Calculated properties

| Crystal | Symmetry | Theory | Remark | Result |
|---|---|---|---|---|
| Ti3Cd (111) | Pm-3m | r2SCAN+rVV10 | - | work function 4.5 eV |
| NbO(AsO4) | P4/n | derived from HSE06, and from the study of self-trapping (r2SCAN+rVV10, with the carrier's self-interaction removed), with any spin-orbit correction | - | computed bandgap with any SOC correction, minus the depth of the hole polaron level 2.97 eV |
| Hf2TiO6 (110) | P42/mnm | r2SCAN+rVV10 | - | IP 7.8 eV |
| Cu6ZnAl3 (11-22) | P3m1 | r²SCAN | perhaps lowered by a distortion | E_surf 0.5 J/m^2 |
| La3Cu4Ge4 (011) | Immm | r²SCAN | - | work function 3.4 eV |
| Ti4VSn2Si | I4/mcm | r2SCAN+rVV10 | - | ΔHf -0.5 eV per atom |
| MgBe2Se3 | Cmc21 | r2SCAN+rVV10 | - | shear modulus μ 35 GPa; Young modulus 91 GPa |
| Zn2Sn3O8 | P63mc | r²SCAN | - | cell volume per atom 12 Å³/atom |
| BaNiTeO6 | P312 | r2SCAN+U | - | computed smallest direct gap 1.89 eV; computed SOC-corrected band gap 1.86 eV |
| SbAsSe3 | P21/c | HSE06 | - | computed smallest direct gap 2.16 eV; computed SOC-corrected band gap 2.00 eV |
| GdZrNi2As2 | P63/mmc | r²SCAN | the magnetic order is undecided | max. atomic moment 7.04 μB; saturation magnetization 0.00 T; magnitude of the spin polarisation of the Fermi-level density of states 0.00 %; E(lowest non-FM order) − E(FM) -2 meV per magnetic atom |
| Y3C4 | P4/mnc | r²SCAN | - | computed bandgap energy 0.0 eV |